Calculated properties

PBEsol predicts that SiGeN2O (Cc) has a mean Ge–neighbor distance (4 nearest neighbors) of 1.813 Å and a mean Si–neighbor distance (4 nearest neighbors) of 1.708 Å.
PBE gives SnGeF4 (C2221) a mean Ge–neighbor distance (4 nearest neighbors) of 2.070 Å.
r²SCAN predicts that Sn2GeN4 (P21/m) has a mean Ge–neighbor distance (4 nearest neighbors) of 1.869 Å and a mean Sn–neighbor distance (4 nearest neighbors) of 2.026 Å.
PBEsol predicts that GeSi4 (C2) has a mean Ge–neighbor distance (4 nearest neighbors) of 2.397 Å.
PBE predicts that Sn5GeSi2 (Cm) has a mean Ge–neighbor distance (4 nearest neighbors) of 2.679 Å and a mean Sn–neighbor distance (4 nearest neighbors) of 2.731 Å.
LDA predicts that Si2GeO6 (C222) has a mean Ge–neighbor distance (4 nearest neighbors) of 1.720 Å.
PBEsol predicts that GeSi2N4 (Pm) has a mean Ge–neighbor distance (4 nearest neighbors) of 1.825 Å.
PBEsol predicts that Hf2ZrGeSi2N8 (C2) has a mean Ge–neighbor distance (4 nearest neighbors) of 1.934 Å and a mean Zr–neighbor distance (4 nearest neighbors) of 2.064 Å.
PBE predicts that Ge3SiO8 (C2) has a mean Ge–neighbor distance (4 nearest neighbors) of 1.763 Å.
PBEsol predicts that PtAuSnGe7 (P1) has a mean Ge–neighbor distance (4 nearest neighbors) of 2.654 Å.
PBEsol gives ZrGeSi4N8 (Pm) a mean Ge–neighbor distance (4 nearest neighbors) of 1.814 Å and a mean Zr–neighbor distance (4 nearest neighbors) of 1.984 Å.
r²SCAN predicts that SnGeCSi9 (Cm) has a mean Ge–neighbor distance (4 nearest neighbors) of 2.363 Å and a mean C–neighbor distance (4 nearest neighbors) of 2.093 Å.
PBEsol predicts that HfGeSi4N8 (Pm) has a mean Ge–neighbor distance (4 nearest neighbors) of 1.852 Å and a mean Hf–neighbor distance (4 nearest neighbors) of 1.982 Å.
r²SCAN predicts that SnSi3Ge2C2 (Cm) has a mean Ge–neighbor distance (4 nearest neighbors) of 2.285 Å and a mean C–neighbor distance (4 nearest neighbors) of 2.050 Å.
PBE predicts that Zn4SnGe3O12 (Cm) has a mean Ge–neighbor distance (4 nearest neighbors) of 1.772 Å and a mean Sn–neighbor distance (4 nearest neighbors) of 1.954 Å.
PBE gives GeCSi2O8 (P3) (remark: doubtful) a mean Ge–neighbor distance (4 nearest neighbors) of 1.776 Å.
PBEsol gives Ge3Si3N8 (Pm) a mean Ge–neighbor distance (4 nearest neighbors) of 1.829 Å.
PBE gives Zr2GeSi3N8 (Pm) a mean Ge–neighbor distance (4 nearest neighbors) of 1.857 Å and a mean Zr–neighbor distance (4 nearest neighbors) of 2.068 Å.
r²SCAN gives SnSi3GeC5 (C2221) a mean Ge–neighbor distance (4 nearest neighbors) of 1.987 Å.
PBE predicts that GeC2Si7 (Cm) has a mean Ge–neighbor distance (4 nearest neighbors) of 2.349 Å and a mean C–neighbor distance (4 nearest neighbors) of 1.984 Å.
PBE gives SnSiGeO6 (P1) a mean Ge–neighbor distance (4 nearest neighbors) of 1.765 Å.
PBE predicts that GeSi5 (C2/m) has a mean Ge–neighbor distance (4 nearest neighbors) of 2.429 Å.
r²SCAN predicts that SnGe3S6Se2 (P1) has a mean Ge–neighbor distance (4 nearest neighbors) of 2.263 Å.
PBE predicts that V2CoNiSiGe (I212121) has a mean Ge–neighbor distance (4 nearest neighbors) of 2.410 Å.
PBEsol predicts that Ti3GeO8 (P3m1) (remark: doubtful) has a mean Ge–neighbor distance (4 nearest neighbors) of 1.743 Å.
PBEsol gives Na2Ga2SiGe3O12 (P1) a mean Ge–neighbor distance (4 nearest neighbors) of 1.758 Å.
PBE predicts that SnGeSi2O8 (P1) (remark: doubtful) has a mean Ge–neighbor distance (4 nearest neighbors) of 1.778 Å.
PBE gives SiGe (Iba2) a mean Ge–neighbor distance (4 nearest neighbors) of 2.463 Å.
r²SCAN gives GeSi3 (C2/m) a mean Ge–neighbor distance (4 nearest neighbors) of 2.403 Å.